We ran r2SCAN+rVV10 on the reaction H2O(g) → OH* + H* (dissociative adsorption; OH goes to the Al rest atom and H to the Al adatom) at an adatom and the nearest rest atom (bare Al and bare Al) on clean (0001) face of AlN in the (2×2) aluminum-adatom phase (1.00 nm² cell) and found that its saddle-point distance R(O···Al) of the bond formed in the reaction is 1.80 Å, its saddle-point distance R(H···Al) of the bond formed in the reaction is 1.98 Å, its saddle-point distance R(O···H) of the bond broken in the reaction is 1.35 Å and its TS imaginary frequency (lower bound) is 1208 1/cm.